crystal & symmetry & method & result \\
\hline
Ba4MgSi2N6 & #70 & r²SCAN & root-mean-square displacement of Ba along one axis at 298 K 0.098 Å; root-mean-square displacement of Mg along one axis at 298 K 0.087 Å; root-mean-square displacement of Si along one axis at 298 K 0.076 Å; root-mean-square displacement of N along one axis at 298 K 0.104 Å \\
I-Cu2WSe4 & - & r²SCAN+rVV10 & root-mean-square displacement of Cu along one axis at 298 K 0.125 Å; root-mean-square displacement of W along one axis at 298 K 0.092 Å; root-mean-square displacement of Se along one axis at 298 K 0.117 Å \\
barium yttrium sulfide BaY2S4 & #63 & r²SCAN+rVV10 & root-mean-square displacement of Ba along one axis at 298 K 0.101 Å; root-mean-square displacement of Y along one axis at 298 K 0.085 Å; root-mean-square displacement of S along one axis at 298 K 0.096 Å \\
lanthanum copper titanium sulfide La2CuTiS5 & #36 & r²SCAN & root-mean-square displacement of La along one axis at 298 K 0.084 Å; root-mean-square displacement of Cu along one axis at 298 K 0.106 Å; root-mean-square displacement of Ti along one axis at 298 K 0.085 Å; root-mean-square displacement of S along one axis at 298 K 0.085 Å \\